{"formula": "reaction SiCl₃CH₃* → CH₃* + SiCl₃* on Si-terminated MnP-type RhSi(011) (axes b < a < c)", "xc": "rev-vdW-DF2", "remark": "a structure isn't fully relaxed", "r(C···Si) of the scissile bond in the transition structure [angstrom]": 2.64, "magnitude of the TS imaginary frequency with the slab atoms held fixed [cm^-1]": 173, "net Bader charge of the adsorbate at the transition state [e]": -0.46, "ZPE difference between transition state and initial state [eV]": -0.06}